1. tetragonal Mg$_{2}$HfSnO$_{6}$ [I4/m, tetragonal]: DFT-PBEsol density 6.137 g/cc, mean distance to the closest neighbouring atom 2.078 angstrom, a-axis length 5.519 angstrom, c 7.850 angstrom, ⟨d⟩ from the Mg site to its 12 NNs 2.794 angstrom